Simulation summary

When the (110) facet of body-centered cubic V (8.4 Å thin film) is calculated with DFT-r2SCAN, the density of states within about 0.2 eV of the Fermi energy is 1.464 states/eV per atom. When the (0001) surface of ReFe3 (P63/mmc) (4.0 Å film) is calculated with DFT-PBEsol, the density of states within about 0.2 eV of the Fermi energy is 1.302 states/eV per atom, the spin polarization near E_F is 2.33 % and the maximum atom-resolved spin moment is 0.934 μ_B. When the (11-20) facet of rhombohedral Zr2CN (R-3m, #166) (9.9 Å thin film) is calculated with WC, the density of states within about 0.2 eV of the Fermi energy is 0.408 states/eV per atom. When a sheet of TiSSe (P3m1) (3 layers) is calculated with PBE+D3(BJ), the density of states within about 0.2 eV of the Fermi energy is 0.242 states/eV per atom. We ran DFT-PBE on the (0001) facet of hexagonal TaGe2 (P6222, #180) (11.2 Å thin film) and found that its density of states within about 0.2 eV of the Fermi energy is 0.709 states/eV per atom. We ran DFT-r2SCAN on the (110) facet of rutile-type IrO2 (12.8 Å thin film) and found that its density of states within about 0.2 eV of the Fermi energy is 0.545 states/eV per atom. When a freestanding sheet of monoclinic NbWSe4 (C2/m, #12) (1-layer-thick film) is calculated with DFT-PBE, the density of states within about 0.2 eV of the Fermi energy is 0.583 states/eV per atom. When the (0001) facet of rhombohedral Zr3N2 (R-3c, #167) (10.4 Å thin film) is calculated with DFT-PBEsol, the density of states within about 0.2 eV of the Fermi energy is 0.750 states/eV per atom.